* Al2GeTe (I-42d): r2SCAN Debye average elastic wave velocity (v_m) 3.18 km/s, fastest elastic wave speed in any crystal direction 5.31 km/s, speed of the slowest acoustic mode in its slowest direction 2.37 km/s, acoustic impedance Z (polycrystal) 19.8 MRayl, Cahill–Watson–Pohl κ_L,min at T = 300 K 0.62 W/(m·K)